DFT results

orthorhombic Tl2Zn3S4 (Ibam, #72) / DFT (r2SCAN) / volumetric mass density 5.88 g/cm³ / decomposition energy ΔEd (compound minus competing phases) 66 meV atom⁻¹ / cohesion energy 2.99 eV per atom
Li2Co3Al4 (I4/mmm) / DFT (r2SCAN) / volumetric mass density 4.23 g/cm³ / decomposition energy ΔEd (compound minus competing phases) 31 meV atom⁻¹ / cohesion energy 3.91 eV per atom / DOS at the Fermi level 0.29 per eV per atom
monoclinic Ag7Bi8As9 (P2_1/m, #11) / r2SCAN+rVV10 / volumetric mass density 8.81 g/cm³ / decomposition energy ΔEd (compound minus competing phases) 38 meV atom⁻¹ / cohesion energy 2.91 eV per atom / DOS at the Fermi level 0.16 per eV per atom
tetragonal Li2Rh2Pt2GeSi (P-4m2, #115) / DFT (r2SCAN) / volumetric mass density 11.60 g/cm³ / decomposition energy ΔEd (compound minus competing phases) 9 meV atom⁻¹ / cohesion energy 4.98 eV per atom / DOS at the Fermi level 0.26 per eV per atom
hexagonal TaNbC2 (P6_3/mmc, #194) / DFT (r2SCAN) / volumetric mass density 11.09 g/cm³ / cohesion energy 8.09 eV per atom / DOS at the Fermi level 0.174 per eV per atom
tetragonal Mg2ZnBeSe4 (I-4, #82) / DFT (r2SCAN) / volumetric mass density 3.98 g/cm³ / decomposition energy ΔEd (compound minus competing phases) 32 meV atom⁻¹ / cohesion energy 3.50 eV per atom
trigonal Zr6N7Te2 (P-3m1, #164) / DFT (r2SCAN) / volumetric mass density 6.44 g/cm³ / cohesion energy 6.41 eV per atom / DOS at the Fermi level 0.093 per eV per atom
trigonal rubidium monoxide (P-3m1, #164) / r2SCAN+rVV10 / volumetric mass density 3.69 g/cm³ / cohesion energy 2.56 eV per atom [expt.: Rb2O (Fm-3m): density = 4 g/cm³, cohesive energy = 177.8 kcal/mol (atomization energy per formula unit)]